First-principles data

Crystal, Case, Method, Remark, Result
"Pb-doped m-ZrO2 (P21/c), 3.12 cat% Pb, with 1.56% compensating O vacancies", "stress-free, one quasi-random Zr31PbO63 cell", r2SCAN+rVV10, -, ⟨Z*⟩ of Pb 3.37 e; ⟨Z*⟩ of Zr 5.31 e; ⟨Z*⟩ of O -2.67 e
"Pb-doped, O-deficient tetragonal HfO2 (P42/nmc) with Pb on 9.38% of cation sites and compensating vacancies on 4.69% of O sites", "stress-free, one quasi-random Hf29Pb3O61 cell", r2SCAN+rVV10, "the tetragonal cell is distorted, and is tetragonal only on average", ⟨Z*⟩ of Pb 3.45 e; ⟨Z*⟩ of Hf 5.24 e; ⟨Z*⟩ of O -2.66 e